DFT results

compound	system	functional	remark	result
amorphous In-Ga-Zn-O (In:Ga:Zn = 3:1:2)	O atom (bonded to 3 In and 1 Ga; 2.44 Å from the defect) at interstitial H (charge -1; as H on metal; nearest metals Ga at 1.7 Å, In at 1.9 Å, Zn at 2.2 Å, Ga at 3.0 Å and In at 3.4 Å)	LAK on r2SCAN geometries	such values missed their lab check; a learned potential made the glass; the structure isn't a minimum in HSE06; usually not the lowest form at this charge	oxygen-17 quadrupolar coupling C_Q -1.62 MHz
amorphous-phase InGaZnO4	O atom (neighbours Ga at 1.88 Å (which has 4 O), Zn at 2.04 Å (4 O), In at 2.11 Å (5 O), Zn at 2.37 Å (4 O); 2.05 Å from the defect) at an O vacancy (charge +2; the missing O was bonded to 2 In and 2 Zn; nearest metals Zn at 2.1 Å, In at 2.3 Å, In at 2.4 Å, Zn at 2.6 Å and Ga at 3.2 Å)	HSE06 on r2SCAN geometries	such values missed their lab check; a learned potential made the glass; the sign means little, as η is near 1	oxygen-17 quadrupolar coupling C_Q 3.62 MHz; asymmetry ηQ of the quadrupole coupling tensor 0.78
amorphous In-Ga-Zn oxide (In:Ga:Zn = 10:1:1)	O atom (bonded to 3 In and 1 Ga; 3.24 Å from the defect) at interstitial H (charge -1; as H on metal; nearest metals In at 2.0 Å, In at 2.0 Å, In at 2.5 Å, In at 3.0 Å and Zn at 3.1 Å)	r2SCAN	such values missed their lab check; a learned potential made the glass; usually not the lowest form at this charge	oxygen-17 quadrupolar coupling C_Q 2.06 MHz; asymmetry ηQ of the quadrupole coupling tensor 0.63
amorphous In-Ga-Zn oxide (In:Ga:Zn = 4:2:3)	O atom (bonded to 2 In and 2 Zn; 3.91 Å from the defect) at interstitial H (charge -1; as H on metal; nearest metals In at 1.9 Å, In at 1.9 Å, Ga at 2.8 Å, Ga at 2.9 Å and In at 3.2 Å)	HSE06 on r2SCAN geometries	such values missed their lab check; a learned potential made the glass; usually not the lowest form at this charge	oxygen-17 quadrupolar coupling C_Q -1.04 MHz
amorphous In-Ga-Zn-O (In:Ga:Zn = 2:2:1)	O atom (bonded to 1 In, 1 Ga and 1 Zn; 1.74 Å from the defect) at interstitial H (charge -1; as a hydroxyl; nearest metals Zn at 2.5 Å, Ga at 2.5 Å, In at 2.8 Å, Zn at 2.8 Å and In at 3.0 Å)	HSE06 on r2SCAN geometries	such values missed their lab check; a learned potential made the glass; metals trap two of the electrons, and in HSE06 such forms are almost never as stable as charge +1	oxygen-17 quadrupolar coupling C_Q -3.25 MHz
amorphous In-Ga-Zn-O (In:Ga:Zn = 1:1:4)	O atom (bonded to 1 In, 1 Ga and 2 Zn at 1.84 to 2.38 Å) (the lower in coupling of 2 such), defect-free, melt-quenched sample 2	LAK on r2SCAN geometries	such values missed their lab check; a learned potential made the glass	oxygen-17 quadrupolar coupling C_Q 1.58 MHz
amorphous In-Ga-Zn-O (In:Ga:Zn = 1:2:1)	O atom (bonded to 1 In, 1 Ga and 1 Zn; 2.95 Å from the defect) at an O vacancy holding one H (charge +1; as H on metal; the missing O was bonded to 1 In, 2 Ga and 1 Zn; nearest metals Ga at 1.8 Å, Ga at 2.1 Å, In at 2.2 Å, Zn at 2.4 Å and Zn at 3.6 Å)	LAK on r2SCAN geometries	such values missed their lab check; a learned potential made the glass	oxygen-17 quadrupolar coupling C_Q 4.08 MHz
a-GaZnO (Ga:Zn = 2:1)	O atom (bonded to 3 Zn; to 1 Ga and 3 Zn without the defect; 2.87 Å from the defect) at an O vacancy holding one H (charge -1; as H on metal; the missing O was bonded to 2 Ga and 2 Zn; nearest metals Ga at 1.1 Å, Ga at 1.7 Å, Zn at 2.5 Å, Ga at 3.2 Å and Zn at 3.4 Å)	HSE06 on r2SCAN geometries	such values missed their lab check; a learned potential made the glass; metals trap two of the electrons, and in HSE06 such forms are almost never as stable as charge +1; includes a lasting rearrangement of the glass	oxygen-17 quadrupolar coupling C_Q 4.12 MHz
a-InGaO (In:Ga = 3:1)	O atom (bonded to 2 In and 1 Ga; 3.50 Å from the defect) at an O vacancy holding one H (charge -1; as H on metal; the missing O was bonded to 3 In and 1 Ga; nearest metals Ga at 1.3 Å, In at 1.7 Å, In at 2.6 Å, In at 2.6 Å and In at 3.7 Å)	LAK on r2SCAN geometries	such values missed their lab check; a learned potential made the glass; metals trap two of the electrons, and in HSE06 such forms are almost never as stable as charge +1	oxygen-17 quadrupolar coupling C_Q 5.19 MHz
amorphous In-Ga-Zn-O (In:Ga:Zn = 1:3:2)	O atom (bonded to 1 In and 2 Ga at 1.79 to 2.12 Å), defect-free, melt-quenched sample 2	r2SCAN with semicore states	such values missed their lab check; a learned potential made the glass	oxygen-17 quadrupolar coupling C_Q 5.06 MHz
amorphous In-Ga-Zn-O (In:Ga:Zn = 3:1:1)	O atom (bonded to 1 In, 1 Ga and 1 Zn at 1.83 to 2.06 Å), defect-free, melt-quenched sample 3	HSE06 on r2SCAN geometries	such values missed their lab check; a learned potential made the glass	oxygen-17 quadrupolar coupling C_Q 5.90 MHz
amorphous Ga2O3	O atom (bonded to 3 Ga; to 2 Ga without the defect; 3.56 Å from the defect) at interstitial H (charge -1; as a hydroxyl; nearest metals Ga at 2.4 Å, Ga at 2.4 Å, Ga at 2.8 Å, Ga at 3.0 Å and Ga at 3.3 Å)	HSE06 on r2SCAN geometries	such values missed their lab check; a learned potential made the glass; metals trap two of the electrons, and in HSE06 such forms are almost never as stable as charge +1; includes a lasting rearrangement of the glass; the sign means little, as η is near 1	oxygen-17 quadrupolar coupling C_Q -4.95 MHz